First-principles data

At the DFT-r2SCAN level, 30° Shockley partial dislocation with an F interstitial in Si (elemental silicon) (space group Fd-3m) (Burgers vector 1/6⟨112⟩, line along ⟨110⟩, glide plane (111), core structure: glide set, with its core atoms paired along the line, one defect per 15.4 Å of line) (remark: this method missed its lab check) shows a defect–dislocation binding energy at midgap EF, q = -1 at the core and q = +1 in the bulk, positive for attraction of 1.01 eV, a binding energy to the dislocation in charge state +1 (positive = attractive) of 0.77 eV and a binding energy to the dislocation in charge state -1 (positive = attractive) of 1.36 eV.